Simulation summary

YCuMg30O32 [P4/mmm]
functional: DFT-r2SCAN
field gradient Vzz (Y): 1.57 ×10²¹ V/m²
field gradient's asymmetry (Y): 0.00
field gradient Vzz (Cu): -0.111 ×10²¹ V/m²
field gradient's asymmetry (Cu): 0.00
quadrupole coupling size (Cu): 0.591 MHz
highest NQR line (Cu): 0.296 MHz

Fe2PtI8 [C2/m]
functional: r²SCAN+U+rVV10
field gradient Vzz (Fe): 6.78 ×10²¹ V/m²
field gradient's asymmetry (Fe): 0.67